Eu2MnSi2O7 in P-421m, at 300 K by r²SCAN+U => cubic anharmonic force as a percentage of the harmonic force at classical thermal displacements 15, four-phonon share of heat-carrying phonon scattering in per cent 13, Wigner coherence term as a percentage of total κL 32
Ni2TiO4 in Fd-3m, at 300 K by r²SCAN+U => cubic anharmonic force as a percentage of the harmonic force at classical thermal displacements 17, four-phonon share of heat-carrying phonon scattering in per cent 4, Wigner coherence term as a percentage of total κL 2
CuMgO2 in I41/amd, at 300 K by r2SCAN => cubic anharmonic force as a percentage of the harmonic force at classical thermal displacements 17, four-phonon share of heat-carrying phonon scattering in per cent 12, Wigner coherence term as a percentage of total κL 3
ordered Hg0.5Cd0.5Te in Cm, at 300 K by r²SCAN+rVV10 => cubic anharmonic force as a percentage of the harmonic force at classical thermal displacements 26, four-phonon share of heat-carrying phonon scattering in per cent 40, Wigner coherence term as a percentage of total κL 15